DFT results

[PBEsol] PbPTe3, Se_P in a sheet, sublattice concentration 1/6: vacuum work function = 4.47 eV
[HSE06] MoTe2, atomically thin sheet: E_vac − E_CBM = 3.64 eV
[r2SCAN+D3(BJ)-ATM] Ta2ZrC3 (space group P2_1/m, #11), (100) slab, 16.6 Å thick (remark: doubtful: it includes the strain energy of another functional's geometry): surface energy γ = 3.59 J m-2
[PBE0@PBE] ordered GeSe0.5Te0.5 (space group P2_1/m, #11), atomically thin sheet, 2 ML (remark: doubtful: the cells may differ in a second way, such as a distortion that only some of them made, so their differences needn't come from the stated change): E_vac − E_CBM = 3.37 eV
[PET-OMat-S (machine-learned potential)] NiCoFe2 (space group Imm2, #44): Voigt–Reuss–Hill shear modulus = 43.17 GPa, Hill Young's modulus E_H = 117.9 GPa, ν_H = 0.366, v_L (polycrystal) = 4.906 km s⁻¹, polycrystalline transverse sound velocity = 2.258 km s⁻¹, Debye characteristic temperature from elastic data = 338.1 K
[LDA] wurtzite AgBr, (11-20) slab, 13.1 Å thick: E_vac − E_CBM = 4.97 eV [observed: AgBr (Fm-3m): electron affinity 3.5 eV (approximate value)]
[PBEsol] zinc-blende GaN, (110) slab, 7.9 Å thick: ionization potential (IP) = 5.79 eV [observed: GaN (P63mc): ionisation energy 7.5 eV (p-type; sum of electron affinity and band gap)]
[PBEsol] LuYO3 (space group P6_3/mmc, #194), (11-20) slab, 7.3 Å thick: ionization potential (IP) = 4.46 eV
[PBEsol] cubic SrF2 (space group Fm-3m, #225): calculated bandgap = 6.62 eV
[PBEsol] Ta2YLaO8 (space group C2, #5): mean interatomic distance between tantalum and its 4 nearest neighbouring atoms = 1.914 angstrom
[PBEsol] Hf3SeS5, atomically thin sheet: ionization potential (IP) = 6.12 eV
[PBEsol] Ni2WTi (space group P4/mmm, #123), (110) slab, 7.5 Å thick: average nearest-neighbour interatomic distance = 2.513 angstrom, film thickness (nucleus to nucleus) = 5.968 angstrom, minimum nearest-neighbour distance = 2.456 angstrom